Simulation summary

Calculations on conduction electrons in RuTbAsO (P4/nmm) with HSE06 yield a S at carrier concentration 1e+18 cm⁻³ and T = 900 K of 4 μV K⁻¹, a S at carrier concentration 1e+19 cm⁻³ and T = 900 K of 4 μV K⁻¹, a S at carrier concentration 1e+20 cm⁻³ and T = 900 K of 4 μV K⁻¹ and a S at carrier concentration 1e+21 cm⁻³ and T = 900 K of 7 μV K⁻¹.
Calculations on In2SiO5 (Pnnm) with r2SCAN yield a calculated energy gap of 2.83 eV.
With HSE06 with spin–orbit coupling, we obtain for conduction electrons in GaInMgTe4 (I-4) a maximum PF/τ at room temperature with a Seebeck coefficient of at least 100 μV/K in magnitude of 10 ×10¹⁰ W/(m K² s).
With r2SCAN, we obtain for gallium orthotantalate (C2/m) an rms displacement of O along the a axis at 298 K of 0.091 Å, a root-mean-square displacement of oxygen atoms along b at 298 K of 0.086 Å and a u_rms of O along c at 298 K of 0.083 Å.